{"formula": "RuCl2F2", "sg": "Cmmm", "xc": "r2SCAN+rVV10", "largest atom-resolved magnetic moment [μ_B]": 1.08, "saturation magnetisation μ_0M_s [T]": 0.00, "energy of the lowest non-ferromagnetic order relative to the ferromagnetic state [meV per magnetic atom]": -27}
{"formula": "SbAsBr5F3", "sg": "P-1", "xc": "r2SCAN+D4", "ΔHf [eV/atom]": -1.15}
{"formula": "LaGaSb2", "sg": "C2221", "xc": "DFT-r2SCAN", "mass density [g/cm^3]": 6.71, "energy above the lowest-energy combination of other phases [meV per atom]": 65, "atomisation energy per atom [eV/atom]": 3.78, "total density of states (TDOS) at EF [per eV per atom]": 0.23}
{"formula": "NaSnP", "sg": "P63mc", "xc": "DFT-HSE06", "magnetic moment [μB per atom]": 0.00}
{"formula": "SO2", "sg": "Aea2", "xc": "DFT-HSE06", "calculated Eg^dir [eV]": 4.91}
{"formula": "TiCl2F", "sg": "I41md", "xc": "r2SCAN+U+rVV10", "V/N [Å³/atom]": 22.8}
{"formula": "BaNiCrF7", "sg": "Imma", "xc": "DFT-PBE", "largest atom-resolved magnetic moment [μ_B]": 2.35, "saturation magnetisation μ_0M_s [T]": 0.08, "energy of the lowest non-ferromagnetic order relative to the ferromagnetic state [meV per magnetic atom]": -18}
{"formula": "Li5Fe4O9", "sg": "C2/m", "xc": "r2SCAN+U", "magnetic moment [μB per atom]": 0.00}
{"formula": "CaCuGa", "sg": "Pnma", "xc": "DFT-r2SCAN", "magnetic moment [μB per atom]": 0.00}
{"formula": "Li2Mg(CO3)2", "sg": "C2", "xc": "PBE0", "calculated energy band gap [eV]": 8.06}
{"formula": "HfONH", "sg": "Pnma", "xc": "r2SCANh", "ΔHf [eV/atom]": -2.08}
{"formula": "LiNb2Te4", "sg": "P-3m1", "xc": "r2SCAN+D4", "V/N [Å³/atom]": 24.7}
{"formula": "NaLiWO4", "sg": "I212121", "xc": "DFT-r2SCAN", "magnetic moment [μB per atom]": 0.00}
{"formula": "Ni8H", "sg": "Fm-3m", "case": "transition: Curie", "xc": "PBE linear response, Monte Carlo", "TC from linear-response Jij [K]": 384}
{"formula": "Ag6V2F9", "sg": "P1", "xc": "r2SCAN+U", "calculated energy band gap [eV]": 0.00}
{"formula": "delafossite-type copper tantalum nitride", "xc": "DFT-PBE", "magnetic moment [μB per atom]": 0.00}
{"formula": "Mn2TiVO6", "sg": "P1", "xc": "r2SCAN+U", "calculated energy band gap [eV]": 1.38}
{"formula": "Ca3Y2Te6", "sg": "R-3m", "xc": "r2SCAN+rVV10", "mass density [g/cm^3]": 4.84, "energy above the lowest-energy combination of other phases [meV per atom]": 35, "atomisation energy per atom [eV/atom]": 4.54}
{"formula": "MgThSnBr8", "sg": "I-4", "xc": "optB86b-vdW", "mass density [g/cm^3]": 4.88, "energy above the lowest-energy combination of other phases [meV per atom]": 68}
{"formula": "KVBr3", "sg": "P63/mmc", "xc": "r2SCAN+rVV10", "calculated Eg^dir [eV]": 2.44}
{"formula": "CsMn2F6", "sg": "Fd-3m", "xc": "r2SCAN+U", "V/N [Å³/atom]": 16.5}
{"formula": "Na4SiS4", "sg": "P42/nmc", "xc": "DFT-PBE", "rigidity modulus [GPa]": 14.3, "elastic modulus (E) [GPa]": 37}
{"formula": "molybdenum(III) fluoride", "sg": "P63/mcm", "xc": "r2SCAN+U", "calculated Eg^dir [eV]": 4.95}
{"formula": "SrY4Ge3", "sg": "P-6c2", "xc": "DFT-r2SCAN", "magnetic moment [μB per atom]": 0.00}
{"formula": "WRe2C", "sg": "P3m1", "xc": "DFT-r2SCAN", "ΔHf [eV/atom]": 0.00}
{"formula": "calcium monoaluminate", "sg": "P21/m", "xc": "DFT-r2SCAN", "calculated Eg^dir [eV]": 5.36}
{"formula": "Hg4SiS6", "sg": "Cc", "xc": "r2SCANh", "calculated energy band gap [eV]": 1.27}
{"formula": "LaLuOs4P4", "sg": "P4/mmm", "xc": "DFT-r2SCAN", "V/N [Å³/atom]": 16.7}
{"formula": "Zr2OsTe2", "sg": "P-3m1", "xc": "r2SCAN+rVV10", "mass density [g/cm^3]": 7.97, "energy above the lowest-energy combination of other phases [meV per atom]": 482, "atomisation energy per atom [eV/atom]": 5.52, "total density of states (TDOS) at EF [per eV per atom]": 0.34}
{"formula": "cubic perovskite TlNiF3", "sg": "Pm-3m", "xc": "r2SCAN linear response, Monte Carlo", "T_N (linear response) [K]": 246}
{"formula": "bismuth selenide iodide", "sg": "R3m", "xc": "HSE06+D3", "calculated energy band gap [eV]": 1.94, "expt.": "BiSeI (Pnma): optical gap 1.28 eV (optical absorption)"}
{"formula": "Ta5BAs3", "sg": "P63/mcm", "xc": "DFT-PBE", "magnetic moment [μB per atom]": 0.00}